{"formula": "a-SiO2 slab with 4.1 surface OH per nm²", "case": "reaction O-H* + Ru(cymene)(chd) → O-Ru(chd)(cymene·H)* (Ru(cymene)(chd) = (1,3-cyclohexadiene)(p-cymene)ruthenium) at a full inhibitor layer of acetic acid (bound by AcOH + OH* → C2H3O2* + H2O; 3.4 per nm²), less one molecule per cell,, 1.45 nm² cell, gas at 10 Pa", "xc": "transition-state theory on optB88-vdW//r²SCAN+rVV10", "remark": "not checked against measurements; an unconfirmed saddle; one patch of a glass that a learned potential made; the slab has a lower form; with estimated vibrations", "log10 of the surface reaction rate constant relative to the adsorbed state, k in s⁻¹, T = 250 °C": -4.2}
{"formula": "SiClCH2CHCH2 adsorbate on Ni-terminated δ-Ni2Si(100) (lattice axes b < a < c)", "xc": "RPBE//rev-vdW-DF2", "remark": "the same calculation in rev-vdW-DF2 missed its lab check", "ΔEf [CH4(g)/SiH4(g)/HCl(g)/H2(g) reference] [eV]": 1.68}
{"formula": "InGaZnO4 in the amorphous phase", "case": "O atom (bonded to 2 Ga and 1 Zn; 3.25 Å from the defect) at an O vacancy (charge 0; the missing O was bonded to 2 In and 1 Zn; nearest metals In at 1.8 Å, In at 1.8 Å, Zn at 2.9 Å, Zn at 3.4 Å and Ga at 3.6 Å)", "xc": "r2SCAN", "remark": "such values missed their lab check; a learned potential made the glass", "¹⁷O NMR quadrupolar coupling parameter C_Q [MHz]": 6.12, "asymmetry parameter η of the electric field gradient tensor": 0.44}
{"formula": "free-standing (-111) slab of monoclinic (P21/c) ZrO2 with 5 cation layers", "case": "with 4 H2O taken up on each face per 44 Å² cell", "xc": "r²SCAN+rVV10", "remark": "the same calculation in HSE06 missed its lab check; some molecules are loosely bound and turn easily; sensitive to the arrangement of H; the k-mesh can miss a band edge", "ionisation energy from the bulk band edge (mean of both faces) [eV]": 5.56}
{"formula": "wurtzite AlN with Sr on 12.5% of the cation sites and Ge on 12.5% of the cation sites", "case": "stress-free, one quasi-random Al36Sr6Ge6N48 cell", "xc": "LDA", "static relative permittivity εr normal to c at constant strain": 9.85, "static k value along c at fixed strain": 10.98}
{"formula": "reaction Ru(C2H5)Cp(CO)2* → Ru(CH3CH)Cp(CO)2* + H* on Ru(0001) precovered with 10.1 O per nm²", "case": "1.59 nm² cell", "xc": "harmonic transition-state theory on rev-vdW-DF2", "remark": "this method missed its lab check on clean surfaces' barriers; the barrier may be too high, as the path starts above the reactants' lowest state; may be too fast, as any rise to the separated fragments isn't counted", "log10 of the forward rate constant in s⁻¹ at 200 °C": 1.6, "log10 of the forward rate constant in s⁻¹ at 300 °C": 3.4, "log10 of the forward rate constant in s⁻¹ at 400 °C": 4.7, "log10 of the unblocked reaction probability per gas-surface encounter at 300 °C (no blocking by the layer)": -7.2}
{"formula": "YAl3N4", "sg": "Cm", "case": "Ru_Y defect, an ordered alloy", "xc": "r²SCAN with HSE06 band edges", "remark": "a charge may not be stable; the carriers may be the host's own", "q_max (stable charge states) [e]": 3}
{"formula": "a-Si3N4 with 4.3 NH2/nm² and 4.3 NH/nm²", "case": "reaction N-H* + RuCpEt(CO)2 → N-RuEt(CO)2* + CpH (RuCpEt(CO)2 = dicarbonyl(cyclopentadienyl)(ethyl)ruthenium), 1.16 nm² cell, gas at 10 Pa", "xc": "transition-state theory on optB88-vdW//r²SCAN+rVV10", "remark": "not checked against measurements; its edge-sharing tetrahedra may be unusually reactive; one patch of a glass that a learned potential made; the slab has a lower form", "Arrhenius activation energy of the gaseous product's desorption step, 250 °C [eV]": 0.61, "log10[k_des(product) (s⁻¹)] at 250 °C": 11.1}
{"formula": "amorphous Al2O3 with 7.2 OH per nm²", "case": "reaction MoCl5 → MoCl4* + Cl* at a full inhibitor layer of butylphosphonic acid (bound by BuPO3H2 + OH* → PC4H10O3* + H2O; 5.4 per nm²), 1.11 nm² cell, gas at 10 Pa", "xc": "transition-state theory on rev-vdW-DF2//r²SCAN+rVV10", "remark": "not checked against measurements; from a constrained structure, not a true saddle; one patch of a glass that a learned potential made; the reference layer relaxed to a lower form; the slab has a lower form; with estimated vibrations", "log10 of the surface reaction rate constant relative to the adsorbed state, k in s⁻¹, T = 400 °C": -62.4}
{"formula": "P42/mnm SnO2 with [Mo_Sn] = 1.7×10²¹ cm⁻³ (6.25% of Sn sites)", "case": "periodic array of neutral dopants, at the undoped r2SCAN lattice, no spin-orbit coupling", "xc": "r2SCAN", "remark": "the same calculation in HSE06 missed its lab check; dopant states pin the Fermi level, so the carrier count is an estimate", "theoretical dopant-induced band-gap change ΔEg between host-derived band edges [eV]": 0.226}
{"formula": "gas-phase dissociative ionization e⁻ + SnH2(tBu) → SnH2 + tBu⁺ + 2 e⁻", "xc": "CCSD(T)//ωB97X-D3(BJ)", "remark": "not checked against measurements", "thermochemical threshold at 0 K [eV]": 8.20}
{"formula": "non-crystalline In-Zn oxide of metal composition In:Zn = 1:3", "case": "In atom (bonded to 5 O; 3.13 Å from the defect) at interstitial H (charge +1; as a hydroxyl; nearest metals Zn at 2.4 Å, Zn at 2.5 Å, Zn at 2.6 Å, In at 2.7 Å and Zn at 2.8 Å)", "xc": "LAK on r²SCAN geometries", "remark": "such values missed their lab check, which had only other elements; a learned potential made the glass; includes a lasting rearrangement of the glass", "quadrupole coupling constant C_Q of ¹¹⁵In [MHz]": 95}
{"formula": "the aqueous cleavage of the Si-O bond of Si(NH2)3-OSiH3 (a cluster model of silicon oxynitride) by HF with H3O⁺", "case": "3 further explicit waters, etchant at 1 mol/L, its parts already together, associative path", "xc": "r²SCAN-D4/SMD//B3LYP-D4", "remark": "this method missed its lab check; in ωB97M-V/SMD it lies below a neighboring minimum, so is no barrier from that side", "relative Gibbs energy of TS2 (2 H transfers, 25 °C, separated reactants = 0) [kJ mol⁻¹]": -76.6, "free energy of the H-transfer transition state TS4 relative to the isolated reactants at 25 °C [kJ mol⁻¹]": -99.5}
{"formula": "disordered RuO2 layer on Ru(0001), with 3.8 OH per nm² (a model of ruthenium's native oxide)", "case": "reaction OH* + BuSH → SBu* + H2O (BuSH = butanethiol), 1.57 nm² cell", "xc": "optB88-vdW//r²SCAN+rVV10", "remark": "r2SCAN+rVV10 missed its lab check on barriers; its electronic state is in doubt; one patch of a glass that a learned potential made", "activation energy Ea referenced to the adsorbed state [eV]": 0.92, "transition-state energy relative to the separated reactants [eV]": -0.73}
{"formula": "product complex of the gas-phase protolysis Ti(N(CH3)2)4 + CH3OH → Ti(N(CH3)2)3(CH3O) + HN(CH3)2", "case": "singlet", "xc": "ωB97X-D3(BJ)", "d(H–N) for the bond formed by the reaction [Å]": 1.01, "Mayer bond index of the H-N bond that the reaction creates": 0.94}
{"formula": "CH2OH on the Si-terminated (10-12) surface of NbSi2", "xc": "optB88-vdW//rev-vdW-DF2", "remark": "the same calculation in rev-vdW-DF2 missed its lab check", "energy of formation from CH4(g), H2O(g) and H2(g) [eV]": 0.59}
{"formula": "aqueous ligand exchange [BiCl(H2O)7]²⁺ + Cl⁻ → [BiCl2(H2O)6]⁺ + H2O", "xc": "LC-ωPBE-D3(BJ)/SMD//B3LYP-D4 with no outer waters", "remark": "the same calculation in ωB97M-V/SMD missed its lab check; the method's mean absolute error on like measurements is 8.8 log units", "log₁₀ K_bind (25 °C)": 9.1}
{"formula": "gas-phase ion-pair formation e⁻ + InMeBr → InBr⁺ + CH3⁻ + e⁻", "xc": "ωB97M-V//ωB97X-D3(BJ)", "remark": "not checked against measurements", "thermochemical threshold at 0 K [eV]": 9.79}
{"formula": "clean (110) facet of W", "case": "reaction [C2H3O2]* + MoOCl4 → Cl* + [C2H3O2]MoOCl3* at a full inhibitor layer of acetic acid (bound by AcOH → C2H3O2* + ½ H2; 7.4 per nm²), 1.48 nm² cell", "xc": "r²SCAN+rVV10", "remark": "not checked against measurements; from a constrained structure, not a true saddle; its electronic state is in doubt", "transition-state energy relative to the separated reactants [eV]": 1.91}
{"formula": "monoclinic HfO2", "sg": "P21/c", "case": "N_O-F_O, charge +1, spin 1/2, on the O site with 3 Hf at a mean 2.08 Å and the O site with 3 Hf at a mean 2.08 Å, about C1 symmetry, nucleus: Hf with 6 O at 2.03 to 2.24 Å and 1 N at 2.18 Å, 2.18 Å from the atom with the most spin", "xc": "PBEsol on HSE06 geometries", "remark": "this charge is never the stable one; the isotropic part lacks core polarization", "¹⁷⁷Hf Fermi contact hyperfine interaction [MHz]": -16.6, "b(¹⁷⁷Hf) in A∥ = a + 2b [MHz]": -0.29}
{"formula": "non-crystalline In-Ga oxide of metal composition In:Ga = 3:1", "case": "O atom (bonded to 3 In at 2.02 to 2.11 Å), defect-free, quenched sample 2", "xc": "LAK on r²SCAN geometries", "remark": "such values missed their lab check; a learned potential made the glass", "¹⁷O NMR quadrupolar coupling parameter C_Q [MHz]": 4.59}
{"formula": "bare Mo(110)", "case": "reaction Mo(PhEt)2 → C16H19Mo* + H* (by C-H scission; Mo(PhEt)2 = bis(ethylbenzene)molybdenum) at a full inhibitor layer of aniline (bound by aniline → C6H6N* + ½ H2; 2.6 per nm²), less one molecule per cell,, 1.54 nm² cell, gas at 10 Pa", "xc": "transition-state theory on rev-vdW-DF2//r²SCAN+rVV10", "remark": "not checked against measurements; a spectator ligand has slipped on or left its metal; with estimated vibrations", "Arrhenius activation energy referenced to the adsorbed state at 250 °C [eV]": 0.04, "log10 of the surface reaction rate constant relative to the adsorbed state, k in s⁻¹, T = 250 °C": 12.7, "log10 of the rate constant of the reverse reaction in s⁻¹ at 250 °C": 3.5}
{"formula": "gaseous Zn(OH)2", "case": "name: dihydroxozinc", "xc": "ωB97M-V//ωB97X-D3(BJ)", "Zn-centred 4s character of the orbital holding the additional electron in the structurally relaxed anion [%]": 53, "O-centred 2p character of the orbital holding the additional electron in the structurally relaxed anion [%]": 15, "fraction of the excess-electron orbital not spanned by the occupied free-atom shells at the anion equilibrium geometry [%]": 27, "rms radius of the anion orbital holding the extra electron after geometry relaxation [Å]": 2.2}
{"formula": "atomic F adsorbed on Ru/Si-terminated CsCl-type RuSi(110)", "xc": "rev-vdW-DF2", "remark": "this method missed its lab check on binding energies", "harmonic-oscillator adsorption free energy at 10 Pa, 200 °C [eV]": -3.69, "harmonic-oscillator adsorption free energy at 10 Pa, 300 °C [eV]": -3.49, "harmonic-oscillator adsorption free energy at 10 Pa, 400 °C [eV]": -3.28}